First-principles data

G₀W₀@r2SCAN, before the exciton gives KLi3S2 (P4/nmm) a calculated band gap by G0W0, before the exciton of 5.65 eV. r2SCAN predicts that Ti3InC2 (P63/mmc, No. 194) has a density of 5.84 g/cm³, an energy above competing phases of -16 meV/atom, a cohesive energy of 6.17 eV/atom and a states at Fermi level of 0.28 per eV per atom. DD-r2SCANH with spin-orbit coupling predicts that Be3Hf2O7 (P-421m, No. 113) has an excess of the least direct gap over the band gap by DD-r2SCANH of 0.00 eV. HSE06 gives K2Li2GeS4 (P2/c, No. 13) a formation energy of -1.20 eV/atom.